Simulation summary

- cubic Na in Im-3m, r²SCAN geometry: r2SCAN mean Fermi velocity v_F 10.9 ×10⁵ m/s
- gas-phase ion-pair formation e⁻ + Ge(OH)(Me-amd) → Ge(OH)⁺ + Me-amd⁻ + e⁻, Me-amd: N,N'-dimethylacetamidinato: B2GP-PLYP-D3(BJ)//ωB97X-D3(BJ) (remark: not checked against measurements) thermodynamic threshold energy at 0 K 8.87 eV
- SiBr3Cl_ads → SiBr3_ads + Cl_ads on silicon-terminated TaSi2(10-12): optB88-vdW//rev-vdW-DF2 (remark: not checked against measurements) ΔE_rxn (species adsorbed separately) -1.11 eV
- monoclinic ZrO2 in P21/c, Co_{Zr}, charge-state-specific ground-state geometry: HSE06 (remark: the supercell may bias an open shell's anisotropy; not checked against measurements) change in defect formation energy at -1.5% volumetric strain under hydrostatic deformation, charge state -1, Fermi level at the VBM -41 meV, change in defect formation energy at +1.5% volumetric strain under hydrostatic deformation, charge state -1, Fermi level at the VBM 56 meV, strain-induced shift in formation energy under -2% in-plane biaxial strain on (001), q = -1, E_F = E_VBM -125 meV, strain-induced shift in formation energy under +2% in-plane biaxial strain on (001), q = -1, E_F = E_VBM 98 meV, change in defect formation energy at -1% strain under uniaxial stress along [100], charge state -1, Fermi level at the VBM 7 meV, change in defect formation energy at +1% strain under uniaxial stress along [100], charge state -1, Fermi level at the VBM -3 meV
- amorphous phase of In-Ga-Zn-O with 4:2:3 cation stoichiometry, O atom (bonded to 1 In and 2 Zn; 3.69 Å from the defect) at an O vacancy holding one H (charge -1; as H on metal; the missing O was bonded to 3 In; nearest metals In at 1.7 Å, In at 2.1 Å, In at 2.3 Å, Ga at 3.0 Å and Zn at 3.1 Å): HSE06 on r2SCAN geometries (remark: such values missed their lab check; a learned potential made the glass; it may ionize in a larger cell; metals trap two of the electrons, and in HSE06 such forms are almost never as stable as charge +1) C_Q (e²qQ/h) of ¹⁷O 4.95 MHz
- CH3NCH on Mo(111): r2SCAN+rVV10//rev-vdW-DF2 (remark: the same calculation in rev-vdW-DF2 missed its lab check) E_form (ref. CH4(g), NH3(g), H2(g)) 1.40 eV
- wurtzite Al0.83Sc0.17N with Gd on 2.08% of the cation sites, stress-free, one quasi-random Al39Sc8GdN48 cell, single domain: HSE06 (remark: not checked against measurements) e33 piezoelectric coefficient 1.95 C/m², e31 piezoelectric coefficient -0.66 C/m², e15 piezoelectric coefficient -0.31 C/m², substrate-clamped piezoelectric coefficient (e31,f) -1.54 C/m²
- crystalline ScF3 in Pm-3m, etch reaction ScF3(s) + HNMe2(g) → ScF2(NMe2)(g) + HF(g): r2SCAN+rVV10 overall reaction energy per removed atom 4.98 eV
- interstitial B at the coincidence interface of NiAl(110) with bcc Ta(110), most stable site, one solute atom per 0.70 nm², matched at 2:3 surface cells, rotated by 0°, Ta strained by 0.1% and 0.1%: r2SCAN (remark: an idealized interface, with no sites tried inside the Ta) shortest B-Ni distance from the solute 2.02 Å, shortest B-Al distance from the solute 2.28 Å, shortest B-Ta distance from the solute 2.29 Å, Bader charge of the boron solute -1.78 e, boron solute atomic volume from Voronoi analysis 9.7 Å3
- disordered RuO2 layer on Ru(0001), with 3.8 OH per nm² (a model of ruthenium's native oxide), MoF6 adsorbed, 1.57 nm² cell: RPBE//r2SCAN+rVV10 (remark: not checked against measurements; a structure isn't fully relaxed; its electronic state is in doubt; one patch of a glass that a learned potential made; the reference surface relaxed to a lower form) adsorption energy for molecular (undissociated) adsorption, negative if favourable 0.42 eV
- H-covered 4H-SiC(11-20), neutral Al atom on Si's site, 1.07 nm² cell: r2SCAN+rVV10 Bader charge of the Al atom (in the top atomic layer) 2.36 e, Bader charge of the Al atom (in the second atomic layer) 2.39 e, Bader charge of the Al atom (in the third atomic layer) 2.40 e, Bader charge of the Al atom (in the fourth atomic layer) 2.40 e, Bader charge of the Al atom (in the fifth atomic layer) 2.40 e, Bader charge of the Al atom (in the top atomic layer, without that site's H) 2.32 e
- amorphous phase of In-Ga-Zn-O with 1:3:2 cation stoichiometry, O atom (bonded to 1 In, 1 Ga and 1 Zn; 3.57 Å from the defect) at interstitial H (charge -1; as H on metal; nearest metals Zn at 1.7 Å, Zn at 2.1 Å, Ga at 2.5 Å, In at 3.2 Å and Zn at 3.4 Å): HSE06 on r2SCAN geometries (remark: such values missed their lab check; a learned potential made the glass; usually not the lowest form at this charge) C_Q (e²qQ/h) of ¹⁷O 5.26 MHz
- cation-anion co-doped m-ZrO2 (P21/c), Y on 12.5% of cation sites, F on 6.25% of anion sites, unstressed, disorder represented by a single Zr28Y4O60F4 quasirandom cell: LDA (remark: not checked against measurements) average high-frequency dielectric constant ε_∞ 5.00
- dried amorphous SiO2 surface with strained, exposed Si and a free OH density of 1.4 nm⁻², N atom (in C4H13N2Si; bonded to 2 C and Si; one of 2 alike) of reacted SiH(NMe2)3 (split into C4H13N2Si (on O) and C2H6N (on Si)), at a coverage of 0.69/nm²: r2SCAN ΔSCF on r2SCAN+rVV10 geometries (remark: not checked against measurements; one small patch, and a learned potential made the glass; the surface is metastable, as it has a lower form; other products may be lower) N 1s binding energy shift with respect to N bound to 2 C and one Si in gaseous tris(dimethylamino)silane 0.41 eV, N 1s XPS binding energy shift due to initial-state effects, relative to N attached to 2 C and Si in 3DMAS vapor 0.98 eV, final-state (screening) part of the N 1s shift (relative to N bonded to 2 C and Si in gaseous SiH(NMe2)3) -0.57 eV
- Mn at the Σ9 (221)[1-10] symmetric tilt grain boundary in fcc Rh, one solute atom per 0.87 nm²: PBEsol (remark: the same calculation in r2SCAN missed its lab check) impurity segregation energy from substitutional solution in bulk rhodium, energetically most favourable site (negative if bound) -0.06 eV
- cubic RhAl in Pm-3m, freestanding (110) thin film (t = 1.89 nm), number of atomic layers: 9, T: 300 K, transport axis: [001]: r2SCAN (remark: not checked against measurements) width-normalised Sharvin conductance G_Sh/W 12.8 G₀/nm, Sharvin conductance per unit cross section G_Sh/A 0.525 ×10¹⁵ S/m², area-normalized ballistic conductance relative to bulk 1.12, fraction of bulk conductivity at the same constant scattering time 0.915
- cubic InP in F-43m, Ca_{In}, 1×10²⁰ cm⁻³ of defects in the -1 charge state, neglecting phonon-carrier scattering: r2SCAN + T-matrix and Boltzmann transport (remark: this method missed its lab check on dopants that give free carriers; the defect's scattering is probably a little low) mean phonon-defect scattering rate at 0.5 THz (force-constant perturbation only) 0.15 ns⁻¹, mean phonon-defect scattering rate at 1 THz (force-constant perturbation only) 5.0 ns⁻¹, mean phonon-defect scattering rate at 1.5 THz (force-constant perturbation only) 120 ns⁻¹, mean phonon-defect scattering rate at 2 THz (force-constant perturbation only) 55 ns⁻¹, mean phonon-defect scattering rate at 3 THz (force-constant perturbation only) 31 ns⁻¹
- amorphous InGaO_x (In/Ga = 1/2), In atom (bonded to 5 O at 2.02 to 2.18 Å), non-defective cell, melt-quench realization 1: HSE06 on r2SCAN geometries (remark: such values missed their lab check, which had only other elements; a learned potential made the glass) C_Q(¹¹⁵In) 179 MHz
- wurtzite Ga0.75Sc0.25N doped with 16.7% In on the cation sites, unstressed, disorder represented by a single Ga28Sc12In8N48 quasirandom cell: r2SCAN+rVV10 (remark: not checked against measurements) clamped static relative permittivity perpendicular to the c axis 10.73, ε_zz (static, z ∥ c) at constant strain 12.78
- extra Co atom in hydrogenated amorphous silicon carbide (SiC:H) with 42% H, averaged over cells with only the lowest-energy site of each counted: DD-PBE0 on r2SCAN geometries (remark: not checked against measurements; the glass is a bond-switching model; this method may prefer other sites; charge or spin leaves the guest in some cells) (2+/+) charge transition level above the VBM 0.32 eV
- wurtzite AlN, C_{i}, charge +1, spin 1/2, about Cs symmetry, nucleus: C with 1 N at 1.24 Å and 2 Al at 1.95 to 1.96 Å, part of the defect, 1.24 Å from the atom with the most spin: r2SCAN on HSE06 geometries (remark: in a test radical the isotropic part was over 25% off the all-electron value) A_iso(¹³C) -5.91 MHz, axial component b of the carbon-13 hyperfine tensor (A∥ = a + 2b) 35.1 MHz
- amorphous InGaZnO4 (cooled at 3 K/ps), Zn atom (with a share of the trapped electrons; neighbours O at 1.95, 1.99 and 2.04 Å; nearest metal Zn at 2.47 Å; 1.82 Å from the defect) at an O vacancy (charge 0; the missing O was bonded to 1 Ga and 3 Zn; nearest metals Ga at 1.6 Å, Zn at 1.8 Å, Zn at 1.8 Å, Zn at 3.1 Å and Ga at 3.4 Å): HSE06 ΔSCF on r2SCAN geometries (remark: not checked against measurements; a learned potential made the glass) ΔBE(Zn 2p) relative to the Zn mean in the defect-free film 0.09 eV
- amorphous In-Ga-Zn oxide (In:Ga:Zn = 2:1:3), O atom (neighbours In at 2.00 Å (which has 6 O), In at 2.09 Å (5 O), In at 2.10 Å (6 O); 3.38 Å from the defect) at an O vacancy holding one H (charge +1; as H on metal; the missing O was bonded to 2 In and 2 Zn; nearest metals In at 1.9 Å, Zn at 1.9 Å, In at 2.4 Å, Zn at 2.4 Å and Zn at 3.7 Å): HSE06 ΔSCF on r2SCAN geometries (remark: not checked against measurements; a learned potential made the glass; without the cell's charged background, about 0.2 eV higher per unit of positive charge) ΔBE(O 1s) relative to the O mean in the defect-free film -0.54 eV
- rhodium vacancy on the Rh/Si-terminated (101) face of RhSi in the MnP structure, surface atoms displaced to the lowest-energy structure found in the as-cut cell: r2SCAN + transition-state theory with r2SCAN vibrations (remark: this method missed its lab check on pure metals' adatoms; a lower path may exist) log10 of the surface-defect hopping diffusivity in cm²/s at 300 °C, transverse to [010] -24.0, decimal logarithm of the thickness-weighted surface mass diffusivity δD in cm³/s at 100 °C, across [010], in the stoichiometric crystal -60.5, decimal logarithm of the thickness-weighted surface mass diffusivity δD in cm³/s at 300 °C, across [010], in the stoichiometric crystal -42.3, decimal logarithm of the thickness-weighted surface mass diffusivity δD in cm³/s at 400 °C, across [010], in the stoichiometric crystal -37.2
- amorphous In-Ga-Zn oxide (In:Ga:Zn = 2:1:2), Zn atom (neighbours O at 1.86, 1.90 and 1.97 Å; nearest metal Ga at 2.83 Å; 2.01 Å from the defect) at an O vacancy (charge +1; the missing O was bonded to 1 In, 1 Ga and 1 Zn; nearest metals Ga at 1.7 Å, Zn at 2.0 Å, In at 2.1 Å, In at 3.3 Å and Zn at 3.4 Å): LAK on r2SCAN geometries (remark: not checked against measurements; a learned potential made the glass; the structure isn't a minimum in HSE06; the isotropic part lacks core polarization; this form is never the stable one in HSE06) ⁶⁷Zn isotropic hyperfine parameter A_iso 8.2 MHz, principal ⁶⁷Zn hyperfine coupling constant of smallest magnitude -2.3 MHz, principal value of A(⁶⁷Zn) with the second-largest magnitude 4.4 MHz, largest-magnitude ⁶⁷Zn A-tensor principal component 22.5 MHz
- the gas-phase reaction SiH2(NEt2)2 + NH3 → SiH2(NH2)(NEt2) + HNEt2: transition-state theory on ωB97M(2)//PBE0-D3(BJ) (remark: not checked against measurements; the barrier from the reactants' complex may be much higher) log10 of the pseudo-first-order rate constant in s⁻¹ at 100 Pa of co-reactant and 200 °C -11.6, log10 of the pseudo-first-order rate constant in s⁻¹ at 100 Pa of co-reactant and 300 °C -9.3, log10 of the pseudo-first-order rate constant in s⁻¹ at 100 Pa of co-reactant and 400 °C -7.7
- Sc(MeCp)3 adsorbed on Al/Sc-terminated Al3Sc(111): detailed balance with unit sticking on rev-vdW-DF2 (remark: this method missed its lab check on binding energies) log₁₀ of the desorption rate coefficient in s⁻¹ at 200 °C 2.3, log₁₀ of the desorption rate coefficient in s⁻¹ at 300 °C 5.2, log₁₀ of the desorption rate coefficient in s⁻¹ at 400 °C 7.2
- CoSi in P213, free-standing 0.66 nm thick (100) film, 12 atomic layers, both faces Co/Si-terminated and cut 1.32 Å above the next Co/Si layer, 300 K, current along the less conductive in-plane <100> axis: RPBE on rescaled r2SCAN geometries (remark: not checked against measurements; functionals differ widely on its moments) width-normalised Sharvin conductance G_Sh/W 3.50 G₀/nm, Sharvin conductance per unit cross section G_Sh/A 0.405 ×10¹⁵ S/m², area-normalized ballistic conductance relative to bulk 5.38, fraction of bulk conductivity at the same constant scattering time 6.37, ratio of majority-spin to total ballistic conductance 83 %
- electron-impact dissociative attachment of SiCl3(NH2) gas forming SiCl2(NH2) and Cl⁻: B2GP-PLYP-D3(BJ)//ωB97X-D3(BJ) (remark: not checked against measurements) thermodynamic threshold energy at 0 K 1.17 eV
- H_i point defect near the interface of a-HfO2 on a-InGa3Zn2O8, on the a-HfO2 side, 6.0 Å from interface 2, bonds: 1 O at charge +1, 2 Hf at charge -1: HSE06 (remark: one site in one model; one charge is only metastable; not converged with the cell's size; this method missed its lab check; includes rebonding) optical (vertical) transition level ε_opt(0→+1) with respect to the valence band maximum of amorphous InGa3Zn2O8 0.31 eV, structural relaxation energy after vertical charging, q = 0 to q = +1 5.30 eV, mass-weighted displacement ΔQ between charge states +1 and 0 15.9 amu^½ Å
- monoclinic HfO2 in P21/c, V_{O}, O site in a shell of 3 Hf, mean radius 2.08 Å, charge states +2 and +1 with net moments of 0 μB and 1 μB respectively: DD-r2SCAN (remark: the host also self-traps holes; such values missed their lab check) luminescence band width at 0 K for capture of a hole by the defect with charge +1 0.52 eV
- clean Cu(111), reaction Hf(NMe2)4 → C8H23HfN4* + H* (by C-H scission; Hf(NMe2)4 = tetrakis(dimethylamido)hafnium) at a full inhibitor layer of CF3COOH (bound by CF3COOH → C2O2F3* + ½ H2; 6.1 per nm²), less one molecule per cell,, 1.48 nm² surface unit cell, gas-phase pressure of 10 Pa: transition-state theory on r2SCAN+rVV10 (remark: not checked against measurements; with estimated vibrations) Arrhenius activation energy at 250 °C, relative to the adsorbed state 0.54 eV, log10 A (s⁻¹), reaction from the adsorbed state, 250 °C 13.1, log10[k(250 °C)/s⁻¹] for the adsorbed precursor state reacting 7.9, log10(k_−1/s⁻¹) for the reverse step at 250 °C 4.1, log10 γ (γ = reaction probability per collision) at 250 °C -4.0